Calculated properties

| Crystal | Space group | System | Theory | Remark | Result |
|---|---|---|---|---|---|
| BiIn3Te6 | P21/m | - | HSE06+D3(BJ) | - | computed band gap 0.25 eV |
| NaZnP | P63/mmc | substitutional aluminum impurity at the zinc site (Al_Zn), 1 out of 8 | hybrid DFT (HSE06) | - | computed energy of the lowest unoccupied state relative to the highest occupied state 0.000 eV |
| MgVO2 | I41/amd | substitutional titanium impurity at the vanadium site (Ti_V), 1 out of 8 | hybrid DFT (HSE06) | - | computed largest energy gap near the Fermi level 2.312 eV; computed energy of the lowest unoccupied state relative to the highest occupied state 2.312 eV; total spin magnetic moment of the cell 1 μ_B; largest atomic spin magnetic moment 2.364 μ_B |
| ScPd6Ga2 | C2/m | (010) surface, 4.5 Å film | DFT (r2SCAN) | - | E_surf 1.20 J m⁻² |
| ScPt3Al2(10-10) surface | P63/mmc | 7.4 Å slab | HSE12s | - | near-Fermi-level density of states (DOS, window half-width ≈ 0.2 eV) 0.586 states/eV per atom |
| PdAu2Cu2Zn2(001) surface | C2/m | 12.5 Å slab | hybrid DFT (HSE06) | doubtful | work function Φ 4.42 eV |
| BiAs3(0001) surface | R-3m | 11.0 Å slab | hybrid DFT (HSE06) | - | near-Fermi-level density of states (DOS, window half-width ≈ 0.2 eV) 0.105 states/eV per atom |
| GaAlAs2 | P-3m1 | Si substituting for Ga, 1 in 9 | DFT (r2SCAN) | - | ΔE_sub 0.57 eV |
| BaMg6Zn4 | P-6m2 | - | PET-OMAD-S (machine-learned potential) | - | atomic volume 21.5 A^3/atom |
| V5BGe3 | P63/mcm | substitutional gallium impurity at the boron site (Ga_B), 1 out of 4 | DFT (r2SCAN) | - | ΔE_sub 2.01 eV |
| Zr2TiN(010) surface | Immm | 8.1 Å slab | r2SCAN+SOC | - | E_surf 1.92 J m⁻² |
| RbLiBr2 | Immm | neutral lithium monovacancy (V_Li), 40-atom supercell, elemental reference states | SevenNet-0 (machine-learned potential) | - | formation enthalpy 2.26 eV |
| Li3CeSb2 | P-3m1 | - | DFT (PBEsol) | - | a 4.540 Å; cell parameter along the c axis 7.236 Å; theoretical density 5.201 g cm⁻³; average nearest-neighbor distance 2.815 Å; minimum atomic pair distance r_min 2.715 Å |
| In3GaTe4 | Cmmm | Pb substituting for Ga, 1 in 4 | DFT (PBEsol) | - | near-Fermi-level density of states (DOS, window half-width ≈ 0.4 eV) 0.426 states/eV per atom |
| Ca5As3 | P63/mcm | - | DFT (LDA) | - | near-Fermi-level density of states (DOS, window half-width ≈ 0.4 eV) 0.269 states/eV per atom |
| Mg11MnB4N12 | Cm | dopants close together | r2SCAN+rVV10 | - | total spin magnetic moment of the cell 8 μ_B; largest atomic spin magnetic moment 3.881 μ_B |